* orthorhombic CdZn4Se4Te(010) surface (Imm2, No. 44), 8.2 Å film: HSE06 ionisation energy 5.53 eV